PBE0-D3(BJ)/SMD//B3LYP-D4 with no outer waters and a literature proton hydration energy gives the aqueous half-reaction [Sn(OH)2(H2O)4]²⁺ + 2 e⁻ ⇌ [Sn(OH)2(H2O)] + 3 H2O (remark: the same calculation in ωB97M-V/SMD missed its lab check; the method's mean absolute error on like measurements is 0.38 V) a standard reduction potential vs SHE of 0.48 V.
ωB97M-V/SMD//B3LYP-D4 with no outer waters and a literature proton hydration energy predicts that the aqueous half-reaction [RuF2(H2O)4]⁺ + e⁻ ⇌ [RuF2(H2O)4] (remark: this method missed its lab check; the method's mean absolute error on like measurements is 0.49 V) has a standard reduction potential vs SHE of -0.11 V.
ωB97M-V/SMD//B3LYP-D4 with no outer waters and a literature proton hydration energy gives the aqueous half-reaction [Ti(OH)3(H2O)3]⁺ + e⁻ ⇌ [Ti(OH)3(H2O)3] (remark: this method missed its lab check; the method's mean absolute error on like measurements is 0.49 V) a standard reduction potential vs SHE of -0.48 V.
ωB97M-V/SMD//B3LYP-D4 with no outer waters and a literature proton hydration energy predicts that the aqueous half-reaction [Co(H3SiO4)(H2O)5]²⁺ + e⁻ ⇌ [Co(H3SiO4)(H2O)5]⁺ (ligand, in any protonation state: silicate) (remark: this method missed its lab check; the method's mean absolute error on like measurements is 0.49 V) has a standard reduction potential vs SHE of 2.25 V.